Crystal & Space group & Case & Functional & Magnetic moment per atom [Bohr magnetons per atom] \\
\hline
Mn8SeTe7 & P3m1 & on the lattice of Zn8SeTe7 & LDA & 2.4 \\
NiYScSiO6 & R3 & - & r2SCAN & 0.2 \\
TaMnIrNi & Pmmm, #47 & - & r2SCAN & 0.7 \\
Co2PtNi & I4/mmm & -2% biaxial strain in the (100) plane & LDA (VWN) & 1.1 \\